Q: What does rev-vdW-DF2//r2SCAN+rVV10 give for the etch step CH3Cl(g) → CH3 (on 3 W) + Cl (on 3 W) (CH3Cl breaking its C-Cl bond) on bare WC(0001) with W as the outermost layer (0.88 nm² cell) (remark: not checked against measurements)?
A: The intrinsic activation energy (relative to the adsorbed reactant) is 0.22 eV, the E<sub>TS</sub> relative to the separated reactants is -0.44 eV and the E<sub>a</sub>,rev is 3.26 eV.

Q: What does r2SCAN give for a P substitutional on La in cubic La<sub>2</sub>O<sub>3</sub> (on the 8a site with 6 O neighbours at a mean 2.45 Å)?
A: The Bader charge of the P atom in charge state +2 is 3.85 e and the Bader charge of the P atom in charge state 0 is 2.28 e.

Q: What does r2SCAN give for a S substitutional on O next to a N substitutional on O in α-quartz SiO<sub>2</sub> (P3<sub>2</sub>21, No. 154) (in its lowest form at each charge) (remark: not checked against measurements)?
A: The lowest eigenvalue of the elastic dipole tensor in charge state -1, with the Fermi level at the VBM (positive for lattice expansion) is 2.3 eV, the elastic dipole tensor, middle principal component, q = -1, E<sub>F</sub> at VBM, positive if the defect expands the lattice is 4.9 eV and the largest principal elastic dipole component, q = -1, Fermi level referenced to and set at the VBM (positive sign for lattice dilation) is 10.2 eV.

Task: estimate the r2SCAN result for Au at the Σ5 (310)[001] symmetric tilt grain boundary in bcc Mo (substituting on the most open Mo site, one solute atom per 0.78 nm²) (remark: this method missed its lab check).
Answer: segregation energy relative to a substitutional site in bulk Mo (negative = favorable segregation) -0.91 eV

Q: What does r2SCAN+rVV10 give for the band of the O-H stretch of hydrogen-bonded OH bonded to two Al (2 modes per cell) at the reacting site before the step O-H* + (O)2HfCl2* → (O)3HfCl* + HCl (earlier: HfCl4 binds at O-H and loses Cl as HCl, then the grafted group loses Cl as HCl to another O-H) on hydroxylated α-Al<sub>2</sub>O<sub>3</sub>(0001) (15.3 bridging OH/nm²) (1.4 nm² cell) (remark: such values missed their lab check in r2SCAN+rVV10)?
A: The harmonic vibrational frequency (intensity-weighted average) is 3604 cm-1 and the ω<sub>harm</sub> (D in place of H) is 2625 cm-1.

Q: What does r2SCAN give for As-doped ZnTe (F-43m, 6.25% of Te sites substituted, 1.1×10²¹ cm⁻³) (periodic array of neutral dopants, at the undoped r2SCAN+rVV10 lattice, no spin-orbit coupling) (remark: not checked against measurements)?
A: The energy of the L valley above the CBM (undoped) is 0.355 eV and the doping-induced shift of the L valley relative to the conduction band edge is 0.044 eV.

Q: What does r2SCAN ΔSCF give for a B substitutional on Ga next to an As substitutional on N in wurtzite GaN (charge +2, atom: B with 3 N at 1.53 to 1.55 Å and 1 As at 2.16 Å, part of the defect) (remark: such values missed their lab check, which had only other elements)?
A: The B 1s core-level binding energy shift relative to substitutional B on the Ga site in charge state 0 is 0.47 eV, the B 1s initial-state CLS vs. B_Ga (q = 0) is 0.63 eV and the B 1s XPS shift due to final-state effects (referenced to boron substituting for gallium in the 0 charge state) is -0.16 eV.

Task: estimate the harmonic transition-state theory on r2SCAN+rVV10//rev-vdW-DF2 result for the reaction Pt(CH2CHCH2)2* → Pt(CH2CHCH2)* + CH2CHCH2* on Si-terminated PtSi(011) (axes b < a < c) precovered with 2.5 H per nm² (1.58 nm² cell) (remark: the same calculation in rev-vdW-DF2 missed its lab check on clean surfaces' barriers; the saddle is mainly another motion than the bond's breaking; may be too fast, as any rise to the separated fragments isn't counted).
Answer: log10 of the rate constant of the forward reaction in s⁻¹ at 200 °C 8.8, log10 of the rate constant of the forward reaction in s⁻¹ at 300 °C 9.6, log10 of the rate constant of the forward reaction in s⁻¹ at 400 °C 10.3 and log10(s<sub>r</sub>) at 300 °C, with s<sub>r</sub> the reactive sticking coefficient without blocking by the layer 0.0